gaseous W(NH2), name: amidotungsten by binary-encounter-Bethe (BEB) theory on Hartree-Fock orbitals with an ωB97M-V threshold (remark: not checked against measurements; Hartree-Fock's electronic state may differ from DFT's; a ground state's spin is unsure) => total ionization cross section at an incident electron energy of 50 eV 8.51 Å², total ionization cross section at an incident electron energy of 70 eV 8.55 Å², total ionization cross section at an incident electron energy of 100 eV 8.07 Å², total ionization cross section at an incident electron energy of 200 eV 6.23 Å², total ionization cross section at an incident electron energy of 500 eV 3.62 Å², total ionization cross section at an incident electron energy of 1000 eV 2.19 Å²
bare Ru(0001) surface, reaction HfI4 → HfI3* + I* at a full inhibitor layer of trimethoxy(propyl)silane (bound by Si(nPr)(OMe)3 → SiC6H15O3* + ½ H2; 1.9 per nm²), 1.57 nm² cell, gas at 10 Pa by transition-state theory on r2SCAN+rVV10 (remark: not checked against measurements; from a constrained structure, not a true saddle; other bonds change too; the inhibitors move aside, over an unknown barrier; the top may be a constrained point on the way into the layer; with estimated vibrations) => log kb (base 10, backward reaction, s⁻¹) at 250 °C -8.9
antiperovskite La₃InN in Pm3̄m, r2SCAN structure by HSE06 (remark: without dispersion, so weakly bound layers or chains may lie too far apart) => ⟨vF⟩ 5.67 ×10⁵ m/s
Si₃N₄ (amorphous, surface NH₂: 4.3 nm⁻², surface NH: 4.3 nm⁻²), etch step (*N)3Si(NH2) + H2O(g) → (*N)2Si(NH2)(OH) + *NH (H2O breaking the Si-N back bond), at the Si that starts bonded to N at 1.72, N at 1.75, N at 1.77 and N at 1.77 Å, whose 1.77 Å bond breaks, 1.16 nm² cell by r2SCAN+rVV10 (remark: not checked against measurements; one patch of a glass that a learned potential made; one site of one small amorphous model; the surface is metastable, as it has a lower form) => reactant adsorption energy (negative if bound) -0.72 eV, ΔEr for the best of the sites examined (separated reactants to product) -0.78 eV
amorphous In-Zn oxide (In:Zn = 1:2), O atom (neighbours Zn at 1.97 Å (which has 4 O), Zn at 2.02 Å (4 O), In at 2.17 Å (4 O), In at 2.34 Å (6 O); 2.89 Å from the defect) at an O vacancy (charge +1; the missing O was bonded to 2 In and 2 Zn; nearest metals In at 2.0 Å, Zn at 2.3 Å, Zn at 2.5 Å, In at 2.7 Å and Zn at 3.2 Å) by HSE06 on r2SCAN geometries (remark: a learned potential made the glass; it may ionize in a larger cell; this form is never the stable one in HSE06) => l = 0 component of the spin population in the atom's PAW augmentation sphere 0.008 electrons, l = 1 projected spin population in the atom's PAW augmentation sphere 0.061 electrons
one Br atom on free-standing monolayer h-BN with a four-atom hole (one N and its three neighbours) whose 6 rim atoms are replaced by O by r2SCAN+rVV10 (remark: r2SCAN+rVV10 missed the one such barrier measured; the atom probably desorbs more easily than it passes) => ΔE‡ for passage through the sheet (from the landing site) 1.71 eV
indium monophosphide, Cl_P defect, in its lowest form at each charge by HSE06 => ΔE_form at ε_vol = -1.5% (hydrostatic), q = +2, EF at VBM 103 meV, ΔE_form at ε_vol = +1.5% (hydrostatic), q = +2, EF at VBM -103 meV, strain-induced shift in formation energy under -2% in-plane biaxial strain on (001), q = +2, EF = E_VBM 260 meV, strain-induced shift in formation energy under +2% in-plane biaxial strain on (001), q = +2, EF = E_VBM 111 meV, change in defect formation energy at -1% strain under uniaxial stress along [110], charge state +2, Fermi level at the VBM 132 meV, change in defect formation energy at +1% strain under uniaxial stress along [110], charge state +2, Fermi level at the VBM 31 meV
isolated neutral F–Ar atom pair, lowest electronic state found, head-on collision, by centre-of-mass energy by scalar-relativistic PBE0 (remark: not checked against measurements) => distance of closest approach at 1000 eV 0.3591 Å, distance of closest approach at 3000 eV 0.2201 Å
baddeleyite (zirconium(IV) oxide), As_Zr defect, charge -2, spin 1/2, about C1 symmetry, nucleus: As with 2 O at 1.84 to 1.85 Å, part of the defect and with the most spin by PBEsol on HSE06 geometries (remark: this charge is never the stable one) => quadrupole coupling constant e²qQ/h of ⁷⁵As -196 MHz, Voronoi spin population of the atom 0.514 electrons
OH⁻-induced rupture of the Ge–F bond of Ge(OH)₃-F in aqueous media, 3 further explicit waters, etchant at 1 mol/L, associative path by DLPNO-CCSD(T)/CBS//B3LYP-D4 plus ωB97M-V/SMD solvation (remark: this method missed its lab check; the change with temperature is unreliable) => log10 k (Eyring, per bond, k in s⁻¹, 80 °C, 1 M etchant) 7.7
monoclinic HfO2 in P21/c, S on O's site, on the 4e site with 3 Hf + 1 O neighbours at a mean 2.19 Å, in the growth that favours it most, with chemical potentials relative to the elements of 0 eV for S and -2.99 eV for O by r2SCAN with HSE06 band edges (remark: not checked against measurements) => defect formation energy at mid-gap 2.22 eV
amorphous Al2O3 with 7.2 F per nm², band of the Al-F stretch of F bonded to Al (the lower in wavenumber of 2 such; 2 modes per cell), 1.1 nm² cell by PBEsol (remark: such values missed their lab check in r2SCAN+rVV10; one small patch, and a learned potential made the glass) => intensity-weighted ⟨ν̃_harm⟩ 832 cm⁻¹